Formula & System & Functional & Remark & Result \\
\hline
Co(CO)3(NO) adsorbed on Co/Si-terminated CoSi(100) precovered with 20.5 Co per nm² & 1.17 nm² cell & rev-vdW-DF2 & an adsorbed state may be short-lived; it may split as it lands & Co-N bond length within the adsorbate 1.82 Å; N-O bond length within the adsorbate 1.37 Å \\
Co(tmeda)Cl adsorbed on Si-terminated CoSi2(111) & tmeda: tetramethylethylenediamine & rev-vdW-DF2 & some starts fell apart, so it may be short-lived & Co-N bond length within the adsorbate 2.19 Å; Co-Cl bond length within the adsorbate 2.46 Å \\